Simulation summary

[r²SCAN] MgNi2Sn [Fm-3m], dilute Rh solute (remark: it replaces Ni): heat of solution at saturation = 0.12 eV, change of volume = 3.3 Å³ per solute atom
[r²SCAN with HSE06 band edges] K2AgSb3O9 [Pn-3], nitrogen atom occupying an oxygen lattice site, site multiplicity 24, Wyckoff letter h, frac. coords 0.04 0.09 0.75: unpaired electrons (charge +1) = 0.00, unpaired electrons (charge 0) = 1, unpaired electrons (charge -1) = 0.00
[r²SCAN] ZrMnP [Pnma]: formation energy = -1.10 eV/atom
[r²SCAN+rVV10] Hf(S0.111Se0.889)2 [P-3m1], random solid solution: mixing energy = 1.0 meV/atom, interaction parameter = 0.016 eV per shared site, density = 7.23 g/cm³, volume above Vegard's law = 0.2 %
[r²SCAN with HSE06 band edges] orthorhombic lanthanum lutetium oxide, zirconium atom occupying a lanthanum lattice site, under the most favorable growth conditions for the defect: formation energy with Fermi level in mid gap = 0.43 eV
[r²SCAN+rVV10] AgP15 (0 0 1) surface [P-1], terminated by P over 2 P, 2 P, P and P, from the bulk band edges: electron affinity = 4.12 eV
[r²SCAN+rVV10] As2O3 (arsenious oxide) [P4_2/n]: exfoliation energy = 12.8 meV/Å², exfoliation energy = 61 meV/atom, exfoliation energy without relaxing the layer = 18.7 meV/Å², layer ionisation energy = 6.65 eV, layer electron affinity = 2.24 eV
[HSE] Sr3Te2Se (10-10) surface [P-3m1], terminated by half a plane of SrSe over SrTe, from the bulk band edges: ionization potential = 4.76 eV